NiFe3Ta2 (P6_3/mmc, no. 194)
functional: r²SCAN
net magnetization: 0.00 μ_B/atom

Sn2InK (P2_12_12_1, no. 19)
functional: r²SCAN
ρ_calc: 5.07 g/cm³
formation energy with respect to competing phases: -1 meV per atom
cohesive energy Ec: 2.72 eV per atom

Pb2Ir9La3B4 (P6/mmm, no. 191)
functional: r²SCAN
ρ_calc: 14.77 g/cm³
electronic density of states at the Fermi level N(EF): 0.41 per eV per atom

K4Mn3Br12 (I4/m)
functional: r²SCAN
net magnetization: 0.00 μ_B/atom

AlLiSi2O6 (C2, no. 5)
functional: r²SCAN
net magnetization: 0.00 μ_B/atom

Zn2TlLiTe4 (I-42m, no. 121)
functional: r²SCAN+rVV10
cell volume per atom: 30.6 Å³ per atom

MnBi2Te4 (R-3m, no. 166)
functional: r²SCAN with spin-orbit coupling, self-consistent
magnetic anisotropy energy density K calculated self-consistently with r²SCAN: 0.11 MJ/m³
magnetocrystalline anisotropy energy per magnetic site in r2SCAN with self-consistent spin-orbit coupling: 0.157 meV

MnLiP (Fddd, no. 70)
functional: r²SCAN+rVV10
electron band mass: 0.96 mₑ

IrLi2Sb (F-43m, no. 216)
functional: r²SCAN
formation energy: -0.48 eV per atom

IrBa2Cl (R-3m, no. 166)
functional: r²SCAN+rVV10
ρ_calc: 6.45 g/cm³
formation energy with respect to competing phases: 103 meV per atom
cohesive energy Ec: 4.53 eV per atom

Cr3N2 (I4/mmm, no. 139)
functional: GGA-PBE
net magnetization: 0.00 μ_B/atom

rock-salt ScP (Fm-3m)
functional: GGA-PBE
shear modulus μ: 64 GPa
E: 157 GPa

ScCs3Cl6 (Fm-3m, no. 225)
functional: DD-r²SCANH with spin-orbit coupling
bandgap difference (lowest direct − fundamental, DD-r2SCANH): 0.03 eV

AgRbS (Cmcm, no. 63)
functional: GGA-PBE
cell volume per atom: 39.4 Å³ per atom

NiCo7 (P-3m1, no. 164)
functional: r²SCAN
net magnetization: 1.65 μ_B/atom

Sr2La2CoW2O12 (R-3m)
functional: r²SCAN+U
ρ_calc: 7.37 g/cm³
formation energy with respect to competing phases: 37 meV per atom